Computed values

* Ca3Ni7B2 (R-3m), (10-11) surface, no spin: r2SCAN meta-GGA work function 2.91 eV
* BiSc6S4 (Cmcm, orthorhombic), (1 3 0)-oriented surface: r2SCAN meta-GGA work function 3.10 eV
* Zr5CuSn3 (P63/mcm, hexagonal), (10-10)-oriented surface: r2SCAN meta-GGA work function 4.32 eV
* HfVMo (Imma, orthorhombic), (0 3 1)-oriented surface: r2SCAN meta-GGA work function 3.65 eV
* L10 TiGa (P4/mmm, tetragonal), (1 0 1)-oriented surface: r2SCAN meta-GGA work function 4.36 eV
* Fe5SiB2 (I4/mcm, tetragonal), (1 0 2)-oriented surface: r2SCAN meta-GGA work function 4.67 eV
* Hf4NiGa (P4/mcc, tetragonal), (3 1 0)-oriented surface: r2SCAN meta-GGA work function 3.87 eV
* chalcopyrite-type CuPN2, (1 0 2)-oriented surface: r2SCAN+rVV10 work function 5.54 eV
* Co2CuGe2 (Pmma, orthorhombic), (0 1 3)-oriented surface: r2SCAN meta-GGA work function 4.70 eV
* D8₈ Mn5Si3, (0001)-oriented surface: r2SCAN meta-GGA work function 3.46 eV
* GaTi3N2 (P63/mmc, hexagonal), (10-12)-oriented surface: r2SCAN meta-GGA work function 3.44 eV
* ZrTi2Ni (Cmcm, orthorhombic), (1 1 1)-oriented surface, spin-paired calculation: r2SCAN meta-GGA work function 3.22 eV